Compound & Space group & System & Theory & Result \\
\hline
La2Mo6S9 & #2 & - & r2SCAN meta-GGA & elastic shear modulus 31 GPa; Young's modulus 82 GPa \\
Bi2HgTa5 & #123 & - & r2SCAN meta-GGA & net spin moment 0.00 μ_B/atom \\
B2BaIrRu & #119 & - & r2SCAN meta-GGA & elastic shear modulus 45 GPa; Young's modulus 117 GPa \\
Cs2Cd6S7 & P42nm & (100) surface & r2SCAN+rVV10 & valence band maximum below the vacuum level 5.30 eV \\
wurtsalt N2ZnZr & - & neutral N monovacancy & r2SCAN meta-GGA & total magnetic moment change ΔM upon vacancy formation 0.00 Bohr magnetons \\
Te2Th & #62 & - & r2SCAN+D4 & energy to create one tellurium vacancy on a crystal facet 1.98 eV \\
GaGe5Pt3(010) surface & #44 & - & r2SCAN meta-GGA & work function Φ 4.91 eV \\
InIrLiTa & #216 & - & r2SCAN meta-GGA & net spin moment 0.00 μ_B/atom \\